DFT results

Calculations on MnRuBi2P2 in Pm with DFT-PBEsol (remark: doubtful: it relaxed to a cell whose proportions differ from the given one's by over 8%) yield an electronic density of states near the Fermi level (within about 0.4 eV) of 0.557 states/eV per atom, a spin polarization near the Fermi level of -29.15 %, a highest spin moment of any atom of 0.854 μ_B and a mixing energy relative to MnRuP$_4$ and MnRuBi$_4$ in the P2/m structure of 91.02 meV per atom. Calculations on a neutral N vacancy (site 1 of 6) in HfNb3V2N6 in P3m1 (48-atom cell) with r2SCAN+D3(BJ)-ATM+SOC yield an electronic density of states near the Fermi level (within about 0.4 eV) of 0.361 states/eV per atom. With optB88-vdW, we obtain for Ge substituting for In (site 1 of 2) in In3Te4 in R-3m (1 in 12) an electronic density of states near the Fermi level (within about 0.4 eV) of 0.249 states/eV per atom. With DFT-r2SCAN, we obtain for the point defect Ag$_{\mathrm{Cu}}$ (10-fold site) in YHfCu$_4$ in P4/mmm (6.25% Ag doping) an electronic density of states near the Fermi level (within about 0.4 eV) of 0.355 states/eV per atom. With r2SCAN+rVV10, we obtain for the point defect P$_{\mathrm{Se}}$ (site 2 of 3) in TiMoSe$_3$Te in P3m1 (1 out of 12) an electronic density of states near the Fermi level (within about 0.4 eV) of 0.402 states/eV per atom. With DFT-HSE06, we obtain for Hg substituting for Zn in BaAg2Zn2 in I4/mmm (1 in 10) an electronic density of states near the Fermi level (within about 0.4 eV) of 0.419 states/eV per atom. With DFT-HSE06, we obtain for the point defect Ge$_{\mathrm{Ca}}^{0}$ in Ca$_2$Pd$_4$Ge$_3$Si in P$\bar{4}$m2 (30-atom supercell) an electronic density of states near the Fermi level (within about 0.4 eV) of 0.355 states/eV per atom. With DFT-HSE06, we obtain for the point defect Hf$_{\mathrm{Ti}}$ in Ti$_2$Ni$_3$Si$_4$ in P2$_1$/c (1 out of 8) an electronic density of states near the Fermi level (within about 0.4 eV) of 0.310 states/eV per atom. With DFT-r2SCAN, we obtain for the point defect Vac$_{\mathrm{C}}^{0}$ (site 2 of 2) in V$_5$Al$_2$C$_3$ in R$\bar{3}$m (40-atom supercell) an electronic density of states near the Fermi level (within about 0.4 eV) of 0.516 states/eV per atom. With rVV10, we obtain for the point defect Sn$_{\mathrm{Ta}}$ (site 2 of 2) in 6R-tantalum disulfide (1 out of 8) an electronic density of states near the Fermi level (within about 0.4 eV) of 0.469 states/eV per atom. With DFT-PBEsol, we obtain for the point defect Cu$_{\mathrm{Al}}^{0}$ in PdCuAl$_2$ in P4/mmm (32-atom supercell) an electronic density of states near the Fermi level (within about 0.4 eV) of 0.228 states/eV per atom. With MS-B86bl, we obtain for the point defect Ge$_{\mathrm{Al}}$ (3-fold site) in Ba$_3$Al$_5$ in P6$_3$/mmc (1 out of 20) an electronic density of states near the Fermi level (within about 0.4 eV) of 0.408 states/eV per atom.